First-principles data

CsRb₃Mg₂Pb₂ in Pm / r2SCAN shifted to the HSE06 gap+SOC / calculated onset above band gap 0.41 eV / onset of direct absorption at 10 per μm 1.14 eV / direct absorption at 589 nm 57 per μm / efficiency of an ideal solar cell 0.5 μm thick by direct absorption 0.1 %